Calculated properties

Crystal, Space group, System, Method, Remark, Substitution energy E_sub [eV]
NbNiSi, P4/nmm, "substitutional gallium impurity at the silicon site (GaSi), 1/8 substitution", HSE06 hybrid DFT, doubtful: it includes the strain energy of another functional's geometry, 1.30
BaTaRuAs2, I-4m2, "substitutional germanium impurity at the arsenic site (GeAs), 1/10 substitution", r2SCAN meta-GGA, -, 0.79
Mn3GeC, Pm-3m, "Zn substituting for Ge, 1 in 7", DFT (PBEsol), -, 0.36
ordered HfS0.8Se0.8Te0.4, Cm, "substitutional bismuth impurity at the selenium site (BiSe) (site 3 of 4), 1/8 substitution", mBEEF, doubtful: it includes the strain energy of another functional's geometry, 2.92